hybrid DFT (HSE06) run on orthorhombic SrSnO3 [C2221], neutral O vacancy (site 2 of 4), 40-site supercell, all Δμ = 0 relative to the elemental phases finished: formation energy = 4.09 eV
MACE-MPA-0 (machine-learned potential) run on orthorhombic Ba5Bi3O [Fmmm], neutral Bi vacancy (site 2 of 3), 36-site supercell, all Δμ = 0 relative to the elemental phases finished: formation energy = 1.44 eV
r²SCAN+SOC run on tetragonal RuZnSn4 [I4/mcm], neutral Sn antisite on the Zn site, 24-site supercell, all Δμ = 0 relative to the elemental phases (remark: doubtful: it includes the strain energy of another functional's geometry) finished: formation energy = 1.70 eV
vdW-DF2 run on Ba2CuZnO4 [P4/mmm], neutral H interstitial, 32-atom cell, from the pure elements finished: formation energy = 0.44 eV
optB88-vdW run on trigonal Sr6RhPt [P-31c], neutral Pt vacancy, 32-site supercell, all Δμ = 0 relative to the elemental phases (remark: doubtful: it includes the strain energy of another functional's geometry) finished: formation energy = 2.12 eV
DFT (r2SCAN) run on MnFe8Pt2Pd [Pm], neutral Fe vacancy (site 1 of 5), 24-atom cell, from the pure elements (remark: not the ground state; doubtful: it includes the strain energy of another functional's geometry) finished: formation energy = 1.20 eV
hybrid DFT (HSE06) run on rhombohedral Sc4AuAg2In [R-3m], neutral Au vacancy, 32-site supercell, all Δμ = 0 relative to the elemental phases (remark: doubtful: it includes the strain energy of another functional's geometry) finished: formation energy = 2.83 eV
DFT (PBEsol) run on triclinic In5AlPSb5 [P1], neutral P antisite on the Sb site (site 2 of 5), 36-site supercell, all Δμ = 0 relative to the elemental phases finished: formation energy = -0.11 eV
hybrid DFT (HSE06) run on monoclinic Mg3CdZn4S8 [Cm], neutral S vacancy (site 8 of 8), 32-site supercell, all Δμ = 0 relative to the elemental phases (remark: doubtful: it includes the strain energy of another functional's geometry) finished: formation energy = 3.29 eV
DFT (r2SCAN) run on orthorhombic ZrTaCr2O8 [Cmmm], neutral O vacancy (next to 2 Cr and 1 Zr), 24-site supercell, all Δμ = 0 relative to the elemental phases finished: formation energy = 2.60 eV
PET-OMAD-S (machine-learned potential) run on trigonal CaYNi2As2 [P-3m1], neutral As vacancy, 24-site supercell, all Δμ = 0 relative to the elemental phases finished: formation energy = 3.86 eV
DFT (r2SCAN) run on IrCo5 [Cm], neutral Ir-on-Co antisite (site 4 of 5), 36-atom cell, Co-rich finished: formation energy = 0.05 eV
AM05 run on hexagonal TiNi2Al [P63/mmc], neutral Ti vacancy, 32-site supercell, all Δμ = 0 relative to the elemental phases (remark: doubtful: it includes the strain energy of another functional's geometry) finished: formation energy = 4.13 eV
BEEF-vdW run on Ta4Nb4CN3 [P3m1], neutral N vacancy (site 1 of 3), 48-atom cell, from the pure elements (remark: doubtful: it includes the strain energy of another functional's geometry) finished: formation energy = 2.49 eV
mBEEF run on orthorhombic Hf6Fe5Ni [Immm], neutral Fe vacancy (site 2 of 3), 24-site supercell, all Δμ = 0 relative to the elemental phases (remark: doubtful: it includes the strain energy of another functional's geometry) finished: formation energy = 1.25 eV
DFT (PBEsol) run on cubic Mo6IrCu [Pm-3], neutral Ir vacancy, 32-site supercell, all Δμ = 0 relative to the elemental phases finished: formation energy = 3.51 eV